| Compound | Symmetry | Case | Method | Remark | Distance between Si and its nearest neighbor Zr in the -4 charge state [Å] |
|---|---|---|---|---|---|
| zirconium(IV) oxide | Pca2_1, orthorhombic | silicon interstitial | DFT-r2SCAN | the guest may have taken a host atom's site | 2.44 |